Simulation summary

DFT-LDA predicts that Sb substituting for Ge in Ti4GeC3 (P-43m) (1 in 4) has a ΔE_sub of 0.0 eV.

GGA-PBE gives the (112̄0) surface plane of CuCrAsBr (R3m) (7.4 Å film) a net spin moment of 0.8 Bohr magnetons per atom.

GGA-PBEsol predicts that a neutral vacant Sb site (Va_Sb) in NbCo₂SbS₂ (Pmn2₁) (24-atom cell) has a mean radial displacement of the defect's first coordination shell (positive outward) of 0.207 angstrom and a largest host-atom relaxation distance of 0.564 angstrom.

MACE-MPA-0 (machine-learned potential) gives a two-dimensional structure of TiSnS₄ (P2/m) (1 layer) (remark: doubtful: it includes the strain energy of another functional's geometry) a ΔE_f of -0.8 eV/atom.

r2SCAN+D3(BJ) gives a neutral vacant Ca site (Va_Ca) (6-fold site) in Ca₃BAsO₃ (P6₃/mmc) (48-atom cell) (remark: doubtful: the moment doesn't fit the electron count, so bands are partly filled on this k-mesh) a theoretical largest E_g near the Fermi energy of 2.767 eV and a theoretical highest occupied to lowest unoccupied eigenvalue gap of 0.000 eV.

r²SCAN predicts that Mo has a mean density of states in a window of roughly ±0.4 eV centred on E_F of 0.606 states/eV per atom, a Voigt–Reuss–Hill shear modulus of 118.2 GPa, a Young's modulus E in the Hill approximation of 309.7 GPa, a C11 of 487.4 GPa, a C12 of 165.0 GPa and a C44 of 95.82 GPa. Experimentally, it has a shear modulus of 122 GPa (298 K), a Young's modulus of 324 GPa (bcc), a C11 of 460 GPa (single crystal, 293 K, ultrasonic), a C12 of 176 GPa (bcc) and a C44 of 110 GPa (single crystal, 293 K, ultrasonic).

HSE predicts that Sc₄Zr₃O₁₂ (R3̄) has a theoretical electronic band gap of 5.6 eV.

GGA-PBEsol gives SrCaHfRuO6 (I-4) (remark: doubtful: the cell and its end members may not have kept one structure) an energy of mixing ΔE_mix (reference states: Sr₂HfRuO₆ and Ca₂HfRuO₆, both in space group I4/m) of 4.479 meV per atom.

GGA-PBE predicts that Pb₂Si₃C₅ (C2) has a shortest interatomic contact of 1.887 angstrom.

HSEsol gives the (100) surface plane of LaSi₂NbO₈ (I4̄m2) (6.9 Å film) an ionization potential (IP) of 8.4 eV.

SevenNet-l3i5 (machine-learned potential) predicts that the (100) surface plane of Cr₂Tl (I4/mmm) (7.6 Å film) has a surface formation energy of 1.5 J/m^2.

GGA-PBE gives the (112̄0) surface plane of EuGe2-type CaSi₂ (9.7 Å film) a surface formation energy of 0.8 J/m^2.

r²SCAN predicts that rock-salt ZrN has a mean density of states in a window of roughly ±0.4 eV centred on E_F of 0.322 states/eV per atom.

GGA-PBEsol predicts that the (110) surface of Ca3CdO4 (P4/mmm) (11.9 Å film) has a surface formation energy of 0.7 J/m^2.

PBE+D3(BJ) gives a sheet of HfSe2 (P63/mmc) (1 layer) an ionization potential (IP) of 6.3 eV.

mBJ gives Hg substituting for Na in nitratine (NaNO3) (R-3c) (1 in 8) (remark: doubtful) a theoretical largest E_g near the Fermi energy of 2.520 eV.